* C₁₈H₁₆N₂O₄ (P-1, no. 2): N12 theoretical Eg 2.63 eV
* Nb₂CSTe (P3m1, no. 156): rev-vdW-DF2 theoretical Eg 0.00 eV